Calculated properties

Formula  Symmetry  System  Theory  Remark  Result
hexagonal NbIrLi intermetallic  P-62m  -  MS2  doubtful  electronic density of states near the Fermi level (within about 0.2 eV) 0.768 states/eV per atom
orthorhombic Ba₂Sr₃Pd intermetallic  Immm  -0.8% biaxial strain in the (001) plane  AM05  -  electronic density of states near the Fermi level (within about 0.2 eV) 0.972 states/eV per atom
orthorhombic Zr₄RuCu intermetallic  Cmmm  +1% biaxial strain in the (100) plane, other dimensions held  DFT-r2SCAN  -  electronic density of states near the Fermi level (within about 0.2 eV) 0.610 states/eV per atom; strain energy 3.404 meV/atom; average in-plane stress (tensile positive) 2.790 GPa
orthorhombic VW intermetallic  Cmme  -  DFT-r2SCAN  -  electronic density of states near the Fermi level (within about 0.2 eV) 0.776 states/eV per atom; average Fermi velocity 4.834 10⁵ m/s; G_Hill 102.8 GPa; Young's modulus E in the Hill approximation 271.5 GPa; Poisson's ratio (Hill) 0.321; longitudinal sound velocity v_l (polycrystalline) 5.418 km/s
rhombohedral Au₂AgZn intermetallic  R-3m  -  BEEF-vdW  -  electronic density of states near the Fermi level (within about 0.2 eV) 0.294 states/eV per atom; average Fermi velocity 11.02 10⁵ m/s
Pt2AgGa2  P-3m1  -  r2SCAN-L  -  electronic density of states near the Fermi level (within about 0.2 eV) 0.340 states/eV per atom
rhombohedral InZn₂ intermetallic  R-3m  -  DFT-r2SCAN  -  electronic density of states near the Fermi level (within about 0.2 eV) 0.343 states/eV per atom; average Fermi velocity 11.97 10⁵ m/s; polarization-averaged intraband plasma energy 8.215 eV; ħω_p,ab 8.588 eV; intraband plasma frequency ω_p (E ∥ c) 7.412 eV; orientationally averaged ρλ figure of merit 9.481 10⁻¹⁶ Ω m²
orthorhombic Cu₂HgSnSe₂Te₂  Fmm2  +1% uniaxial strain along [010], other dimensions held  DFT-r2SCAN  -  electronic density of states near the Fermi level (within about 0.2 eV) 0.090 states/eV per atom; strain energy 0.732 meV/atom; uniaxial stress (tension positive) 0.827 GPa
tetragonal niobium cobalt silicide NbCoSi₂  P4/nmm  -  DFT-PBEsol  -  electronic density of states near the Fermi level (within about 0.2 eV) 0.518 states/eV per atom; G_Hill 125.5 GPa; Young's modulus E in the Hill approximation 308.5 GPa; elastic stiffness constant C11 333.1 GPa; elastic stiffness constant C12 148.2 GPa; elastic stiffness constant C13 120.7 GPa
trigonal In₂NAs  P3m1  -  TM  -  electronic density of states near the Fermi level (within about 0.2 eV) 0.180 states/eV per atom; average Fermi velocity 3.652 10⁵ m/s
rhombohedral magnesium niobium iodide MgNbI₄  R-3m  on the lattice of MgVI4  r2SCAN+rVV10  doubtful: a missing or small moment may come from starting with too little spin, or none  electronic density of states near the Fermi level (within about 0.2 eV) 0.572 states/eV per atom
TaWPd2  P4mm  -  rev-vdW-DF2  -  electronic density of states near the Fermi level (within about 0.2 eV) 1.120 states/eV per atom; average Fermi velocity 2.649 10⁵ m/s
TaNbPd3  Cmcm  -  DFT-PBEsol  -  electronic density of states near the Fermi level (within about 0.2 eV) 0.673 states/eV per atom; G_Hill 79.40 GPa; Young's modulus E in the Hill approximation 211.7 GPa; Poisson's ratio (Hill) 0.333; longitudinal sound velocity v_l (polycrystalline) 5.004 km/s; shear sound speed (polycrystalline) 2.503 km/s
tetragonal Ni₂Al intermetallic  I4/mmm  -  DFT-PBEsol  -  electronic density of states near the Fermi level (within about 0.2 eV) 0.656 states/eV per atom; average Fermi velocity 3.732 10⁵ m/s; polarization-averaged intraband plasma energy 5.611 eV; ħω_p,ab 5.487 eV; intraband plasma frequency ω_p (E ∥ c) 5.853 eV; orientationally averaged ρλ figure of merit 7.340 10⁻¹⁶ Ω m²
hexagonal germanium telluride  P6₃/mmc  -  DFT-r2SCAN  -  electronic density of states near the Fermi level (within about 0.2 eV) 0.178 states/eV per atom; average Fermi velocity 5.898 10⁵ m/s
cubic HfPtCuIn intermetallic  F-43m  -  mBEEF  -  electronic density of states near the Fermi level (within about 0.2 eV) 0.338 states/eV per atom; average Fermi velocity 4.773 10⁵ m/s